Within r²SCAN + spin-orbit coupling, MgMn2AlGe2 [P4mm] is found to have a magnetocrystalline anisotropy energy per unit volume of 0.30 MJ/m³.

PtCrHfO6 [P42nm] was studied in r²SCAN + spin-orbit coupling, where its magnetocrystalline anisotropy energy per unit volume equals 0.31 MJ/m³, its magneto-crystalline anisotropy energy E_MCA equals 0.19 meV per magnetic atom, its anisotropy field equals 3.3 T, its hardness parameter κ equals 2.66 and its theoretical maximum energy product equals 11 kJ/m³.

Within r²SCAN + spin-orbit coupling, NiPd6Al [Cmmm] is found to have a magnetocrystalline anisotropy energy per unit volume of 0.29 MJ/m³ and a magneto-crystalline anisotropy energy E_MCA of 0.21 meV per magnetic atom.

YMg6Ti [P4/mmm] was studied in r²SCAN + spin-orbit coupling, where its magnetocrystalline anisotropy energy per unit volume equals 0.0018 MJ/m³ and its magneto-crystalline anisotropy energy E_MCA equals 0.0021 meV per magnetic atom.

Within r²SCAN + spin-orbit coupling, V6MoRu5 [Cmmm] is found to have a magnetocrystalline anisotropy energy per unit volume of 0.0018 MJ/m³ and a magneto-crystalline anisotropy energy E_MCA of 0.0003 meV per magnetic atom.

Within r²SCAN + spin-orbit coupling, TaCoRh [P63/mmc] is found to have a magnetocrystalline anisotropy energy per unit volume of -2.40 MJ/m³ and a magneto-crystalline anisotropy energy E_MCA of -0.62 meV per magnetic atom.

Within r²SCAN + spin-orbit coupling, Fe2RhAu [I4/mmm] is found to have a magnetocrystalline anisotropy energy per unit volume of 1.38 MJ/m³, a magneto-crystalline anisotropy energy E_MCA of 0.24 meV per magnetic atom, an anisotropy field of 2.3 T, a hardness parameter κ of 0.88 and a theoretical maximum energy product of 440 kJ/m³.

Within r²SCAN + spin-orbit coupling, Ni2Pd4Pt3 [C2/m] is found to have a magnetocrystalline anisotropy energy per unit volume of 0.97 MJ/m³, a magneto-crystalline anisotropy energy E_MCA of 0.39 meV per magnetic atom, an anisotropy field of 6.5 T, a hardness parameter κ of 2.93 and a theoretical maximum energy product of 28 kJ/m³.